First-principles data

a single Cu adatom on W-substituted Co(0001) (W in 1/4 of the top layer) was studied in RPBE (remark: the same calculation in r2SCAN+rVV10 missed its lab check on metal adatoms; the added element's arrangement is assumed), where its atomic adsorption energy with respect to the isolated atom (negative means binding) equals -2.818 eV.
Within HSE06 on r²SCAN geometries, an O atom (bonded to 3 Ga; 3.27 Å from the defect) at an O vacancy (charge +2; the missing O was bonded to 2 In and 1 Ga; nearest metals In at 2.2 Å, Ga at 2.3 Å, In at 2.4 Å, In at 3.3 Å and Ga at 3.6 Å) in low-density a-InGaZnO4 (ρ = 5.53 g/cm³) (remark: such values missed their lab check; a learned potential made the glass) is found to have a NQCC C_Q for ¹⁷O of 4.98 MHz.
An N atom (bonded to 2 C and Mo; one of 4 alike) of gaseous tetrakis(dimethylamido)molybdenum (Mo(NMe2)4) (isolated molecule) was studied in r²SCAN+rVV10, where its nitrogen–carbon bond length equals 1.45 Å and its nitrogen–molybdenum bond length equals 1.94 Å.
Within transition-state theory on CCSD(T)//PBE0-D3(BJ), the gas-phase reaction HfI4 + HF → HfFI3 + HI (remark: not checked against measurements; the barrier from the reactants' complex may be much higher) is found to have a log10 of the rate per molecule in s⁻¹ at a co-reactant partial pressure of 100 Pa and 200 °C of 1.7, a log10 of the rate per molecule in s⁻¹ at a co-reactant partial pressure of 100 Pa and 300 °C of 2.1 and a log10 of the rate per molecule in s⁻¹ at a co-reactant partial pressure of 100 Pa and 400 °C of 2.3.
Within r2SCAN, the Al-terminated θ-CuAl2(110) / 8.2 B atoms per nm² / Al2-terminated θ-CuAl2(110) junction (listed from the bottom up, close-packed rows parallel) (remark: this method missed its lab check; an idealized interface; the parted faces rebuild; a lower structure may exist) is found to have a W_sep at the weakest cut of 2.21 J m-2.
The etch step *MoCl2 + *Cl → MoCl3(g) (the Mo is an adatom, and takes Cl from the terrace) on Mo(110) + 5.4 Cl nm⁻² (terrace) (surface unit cell of 1.12 nm²) was studied in rev-vdW-DF2//r²SCAN+rVV10 (remark: not checked against measurements), where its reaction energy to the adsorbed product in its most stable configuration found equals 0.55 eV.
An As interstitial in rutile MgF2 was studied in HSE06 (remark: a lower state may be missing; the host's gap may be too narrow; this method missed its lab check), where its (-/0) acceptor level above the valence band equals 6.86 eV, its (-/0) acceptor level below the conduction band equals 2.61 eV, its (2-/-) double acceptor level above the valence band equals 7.93 eV, its (2-/-) double acceptor level below the conduction band equals 1.54 eV, its (3-/2-) triple acceptor level above the valence band equals 8.45 eV and its (3-/2-) triple acceptor level below the conduction band equals 1.01 eV.
An O atom (bonded to 1 In and 3 Zn; 3.81 Å from the defect) at an O vacancy (charge 0; the missing O was bonded to 4 Zn; nearest metals Zn at 1.7 Å, Zn at 1.9 Å, Zn at 1.9 Å, Zn at 3.0 Å and In at 3.4 Å) in amorphous In-Ga-Zn oxide (In:Ga:Zn = 1:1:4) was studied in LAK on r²SCAN geometries (remark: such values missed their lab check; a learned potential made the glass), where its NQCC C_Q for ¹⁷O equals -2.75 MHz.
Within r2SCAN, an In atom (bonded to 5 O; to 6 O without the defect; 2.32 Å from the defect) at an O vacancy holding one H (charge +1; as H on metal; the missing O was bonded to 4 In; nearest metals In at 2.2 Å, In at 2.2 Å, In at 2.3 Å, In at 2.3 Å and In at 3.4 Å) in amorphous In-Ga-Zn oxide (In:Ga:Zn = 10:1:1) (remark: such values missed their lab check, which had only other elements; a learned potential made the glass) is found to have a ¹¹⁵In quadrupolar coupling constant C_Q of 273 MHz and an asymmetry parameter η of the electric field gradient tensor of 0.55.
the aqueous cleavage of the Ge-Ge bond of GeH2(GeH3)-GeH3 (a cluster model of germanium) by HF with HCl (3 additional explicit water molecules, 1 M preassociated etchant, direct pathway without adduct formation) was studied in ωB97M-V/C-PCM//B3LYP-D4 (remark: this method missed its lab check), where its complexation free energy at 25 °C (reactant complex minus separated reactants) equals 60.3 kJ mol⁻¹, its free energy of activation (ΔG‡) measured from the separate reactants for Ge-Ge bond rupture accompanied by Ge-F bond formation and 2 hydrogen transfers at 25 °C equals 173.8 kJ mol⁻¹ and its G(product complex) − G(separated reactants) at 25 °C equals 39.9 kJ mol⁻¹.
Within r²SCAN on HSE06 geometries, Zr on Si's site in β-Si3N4 [P63/m] (charge -1, spin 1/2, about Cs symmetry, nucleus: Zr with 5 N at 2.02 to 2.70 Å, part of the defect and with the most spin) (remark: not checked against measurements) is found to have a quadrupolar coupling constant of ⁹¹Zr of -40.9 MHz.
Within transition-state theory on HSE06-D3(BJ)//r²SCAN+rVV10, the reaction AsH3(g) → AsH2* + H* (dissociative adsorption; AsH2 goes to the Ge adatom and H to the Ge rest atom) at an adatom and the nearest rest atom (bare Ge and bare Ge) on clean (111) surface of germanium in its 2×2 adatom reconstruction (surface cell area 1.66 nm²) (remark: r2SCAN+rVV10 missed its lab check on barriers) is found to have a log10 of the number of barrier crossings per second per free site from the gas at 1 Torr, 300 °C of 2.5, a log10 of the number of barrier crossings per second per free site from the gas at 1 Torr, 400 °C of 2.5, a log10 of the number of barrier crossings per second per free site from the gas at 1 Torr, 500 °C of 2.5, a log10 of the surface reaction rate constant in s⁻¹, starting from the adsorbed state, at 300 °C of 8.3, a log10 of the surface reaction rate constant in s⁻¹, starting from the adsorbed state, at 400 °C of 8.8 and a log10 of the surface reaction rate constant in s⁻¹, starting from the adsorbed state, at 500 °C of 9.1.
diffusion of Ag along the Σ9 (221)[1-10] symmetric tilt grain boundary of fcc Au was studied in PBEsol (remark: the same calculation in r2SCAN missed its lab check; may depend on the cell's width), where its activation energy difference relative to bulk diffusion, along the easiest direction equals -0.32 eV and its E_a,gb(min) − E_a,bulk + ΔE_seg equals -0.35 eV.
post-perovskite NaIrO3 (DFT-r2SCAN optimised structure, a_0 < c_0 < b_0) was studied in r²SCAN+SOC + Boltzmann transport with a constant relaxation time (remark: the same calculation in r2SCAN missed its lab check on Hall coefficients for a constant mean free path; so anisotropic that a polycrystal's value can lie far from the mean; numerically unsure, as it hardly conducts in one direction), where its low-field Hall coefficient R_0 for H ∥ a at T = 295 K equals -0.898 ×10⁻¹⁰ m³/C, its ordinary Hall effect (OHE) coefficient in a weak b-axis magnetic field at 295 K (negative for electrons) equals 0.460 ×10⁻¹⁰ m³/C, its normal Hall coefficient at 295 K in a weak magnetic field parallel to c (negative for n-type conduction) equals 2.54 ×10⁻¹⁰ m³/C and its low-field ordinary Hall constant at 295 K, averaged over field directions (positive if hole-like) equals 0.700 ×10⁻¹⁰ m³/C.
Within LDA, a 5-layer stack of WS2 in AbA CaC BcB CbC BaB stacking (stacking listed bottom to top, anions in uppercase) (remark: not checked against measurements; the LDA lacks long-range dispersion) is found to have an interlayer adhesion energy per interface of 12.23 meV/Å².
Within r2SCAN, an In atom (with a share of the trapped electrons; neighbours O at 2.17, 2.19, 2.23 and 2.28 Å; nearest metal Zn at 2.66 Å; 1.89 Å from the defect) at an O vacancy (charge 0; the missing O was bonded to 1 In, 1 Ga and 2 Zn; nearest metals Zn at 1.6 Å, In at 1.9 Å, Zn at 2.3 Å, Ga at 2.5 Å and Zn at 3.2 Å) in amorphous In-Ga-Zn-O (In:Ga:Zn = 1:1:2) (remark: such values missed their lab check, which had only other elements; a learned potential made the glass; it may ionize in a larger cell; includes a lasting rearrangement of the glass) is found to have a ¹¹⁵In quadrupolar coupling constant C_Q of -222 MHz and an asymmetry parameter η of the electric field gradient tensor of 0.86.
polar orthorhombic (Pca21) HfO2 with Mn on 3.12% of the cation sites and compensating vacancies on 1.56% of the O sites (stress-free, one quasi-random Hf31MnO63 cell, lowest unconstrained path found for polarization reversal in 32 formula units) was studied in PBEsol (remark: not checked against measurements), where its barrier height for polarization switching equals 54.0 meV per formula unit.
Within r²SCAN+rVV10, Te substituting for Se in free-standing monolayer 1T-SnSe2 (remark: one charge is never the lowest in HSE06 (negative U); such values missed their lab check) is found to have a (+/2+) double donor level above the valence band of -0.30 eV, a (+/2+) double donor level below the conduction band of 1.41 eV, an ε(+2/+1) − E_vac of -6.64 eV, a (0/+) donor level above the valence band of -0.16 eV, a (0/+) donor level below the conduction band of 1.27 eV and an ε(+1/0) − E_vac of -6.50 eV.
Within r²SCAN + T-matrix and Boltzmann transport, Zn incorporated on the Ga sublattice in GaAs ([defect] = 1×10²⁰ cm⁻³, q = -1, ignoring scattering from mobile carriers) (remark: this method missed its lab check on dopants that give free carriers; the defect's scattering is probably a little low; the change in the bonds probably reaches beyond the atoms calculated) is found to have a lattice thermal conductivity (T = 300 K, boundary mean free path Λ_b = 20 nm) of 6.72 W m-1 K-1, a lattice thermal conductivity (T = 300 K, boundary mean free path Λ_b = 100 nm) of 15.0 W m-1 K-1 and a lattice thermal conductivity (T = 300 K, boundary mean free path Λ_b = 1000 nm) of 28.1 W m-1 K-1.
A Cl atom (bonded to 3 Zn of the surface) of reacted MoO2Cl2 (split into ClMoO2 (on F, O and Zn) and Cl (on Zn)) on fluorinated wurtzite ZnO(10-10), with 11.9 F per nm² (adsorbate coverage of 0.75 per nm²) was studied in r²SCAN+rVV10 (remark: the surface is metastable, as it has a lower form; other products may be lower), where its shortest Cl(adsorbate)–Zn(surface) bond length equals 2.35 Å, its Cl-Zn bond length to surface (max) equals 2.49 Å and its height h above the top non-H atom of the adsorbate-free slab equals -0.8 Å.
Hf(OH)2⁻ formation by electron attachment to gas-phase HfCl(OH)2 with loss of a neutral chlorine atom was studied in r²SCAN-D4//ωB97X-D3(BJ) (remark: not checked against measurements), where its thermochemical threshold at 0 K equals 5.17 eV.
Within HSE06 on r²SCAN geometries, an O atom (bonded to 1 In, 1 Ga and 2 Zn; 2.93 Å from the defect) at an O vacancy holding one H (charge -1; as H on metal; the missing O was bonded to 2 In and 2 Zn; nearest metals Ga at 1.6 Å, In at 1.6 Å, Zn at 2.1 Å, Ga at 3.2 Å and Zn at 3.4 Å) in amorphous In-Ga-Zn-O (In:Ga:Zn = 3:1:1) (remark: such values missed their lab check; a learned potential made the glass; it may ionize in a larger cell; metals trap two of the electrons, and in HSE06 such forms are almost never as stable as charge +1; the sign means little, as η is near 1) is found to have a NQCC C_Q for ¹⁷O of 2.68 MHz.
a dangling bond on an N atom bonded to three Ga, near the Al2O3–GaN(0001) interface (d = 1.3 Å into GaN, interface 2: N-polar GaN(000-1)/Al2O3) was studied in TASK (remark: one site in one model; the same calculation in HSE06 failed its lab check on Si and SiC), where its E_t − E_v (0/-1), GaN equals 0.95 eV.
an isolated pair of neutral Cr and Mo atoms (lowest electronic state found, relative to the separate atoms) was studied in scalar-relativistic Hartree-Fock (remark: not checked against measurements), where its potential energy of interaction with the atoms 0.6 Å apart equals 946.5 eV, its potential energy of interaction with the atoms 0.7 Å apart equals 532.5 eV, its potential energy of interaction with the atoms 0.8 Å apart equals 296.9 eV, its potential energy of interaction with the atoms 0.9 Å apart equals 171.2 eV, its potential energy of interaction with the atoms 1 Å apart equals 102.1 eV and its potential energy of interaction with the atoms 1.1 Å apart equals 62.61 eV.